[r2SCAN] As vacancy near the Al₂O₃/Ga-terminated GaAs(001) interface, d = 1.7 Å into GaAs, measured from interface 1 (Al₂O₃ on the upper, cation-terminated (001) face of GaAs) (remark: one site in one model; shallow levels aren't counted; includes a wider rearrangement of the stack): most stable defect charge state with the Fermi energy at the valence-band maximum of GaAs = 1 e, most stable defect charge when the Fermi energy is at the bottom of the GaAs conduction band = -1 e
[HISS] As vacancy near the HfO₂/Ga-terminated GaAs(001) interface, 4.7 Å into the GaAs from interface 1, the upper cation-terminated (001) face of GaAs against HfO₂, site bonded to 4 Ga (remark: one site in one model; shallow levels aren't counted; the defect moves or rebonds away from this site): most stable defect charge state with the Fermi energy at the valence-band maximum of GaAs = 3 e, most stable defect charge when the Fermi energy is at the bottom of the GaAs conduction band = -3 e